We ran PET-MAD (a learned potential) on the P jump along Ge-O-Si(IV), with Ge substituted for Si(III), across Si-O-Si linkage no. 19 (143°) in model A of the Si(110)–SiO2 interface at a strain of +6.8% and found that its reaction energy of the hop is 0.906 eV and its migration energy is 1.65 eV.
When Si migration along the Si⁰-Si³⁺-O path at the Si(110)/SiO2 interface under -0.1% strain (model A, entry 1, Si-Si bond length 2.33 Å, Si-O-Si bond angle 125°) is calculated with PET-MAD (a learned potential), the reaction energy of the hop is -1.25 eV and the migration energy is 0.0911 eV.
We ran PET-MAD (a learned potential) on S migration along Si²⁺-O-Si⁴⁺ at the Si(001)/SiO2 interface under +2.0% strain (model B, across site 21, Si-O-Si angle 150°) and found that its reaction energy of the hop is 0.270 eV and its migration energy is 1.21 eV.
We ran PET-MAD (a learned potential) on the Al jump along Ge-O-Si(IV), with Ge substituted for Si(III), across Si-O-Si linkage no. 40 (159°) in model A of the Si(111)–SiO2 interface at a strain of -1.0% and found that its reaction energy of the hop is 1.68 eV and its migration energy is 2.08 eV.
We ran PET-MAD (a learned potential) on P migration along the Si⁰–Si²⁺–O path at the Si(111)/SiO2 interface under -3.1% strain (model A, entry 60, Si–Si distance 2.39 Å, Si–O–Si angle 147°) and found that its reaction energy of the hop is 1.79 eV and its migration energy is 1.84 eV.
When O hopping along Pb(for Si⁰)-Si²⁺-CH2(for O) at a Si(111)/SiO2 interface, model A (entry 20: Si-Si 2.39 Å, Si-O-Si 135°) is calculated with PET-MAD (a learned potential), the reaction energy of the hop is 0.627 eV and the migration energy is 3.01 eV.
We ran PET-MAD (a learned potential) on the Be jump along Si(0)-Si(+1)-O (entry 29, Si-Si distance 2.37 Å, Si-O-Si angle 141°) in model A of the Si(001)-SiO2 interface and found that its reaction energy of the hop is -1.29 eV and its migration energy is 0.389 eV.
We ran r2SCAN (CP2K, on a learned potential's structure) on Al hopping along Si⁰-Si²⁺-O at a rough Si(001)/SiO2 interface (entry 8: Si-Si 2.30 Å, Si-O-Si 132°) and found that its reaction energy of the hop is -1.20 eV and its migration energy is 0.413 eV.